Al₂AsSb (112̄0) [P3m1], 4.2-Å-thick slab by PBE+D3 -> calculated E_g 1.69 eV
Au₅Ba [P6/mmm] by GGA-PBE -> calculated E_g 0.00 eV; vs lab value: band gap = 0 eV (a metal, no gap)